First-principles data

Task: estimate the rev-vdW-DF2 result for F adatom on Mo(111).
Answer: nearest surface Mo distance from adsorbate F 1.89 Å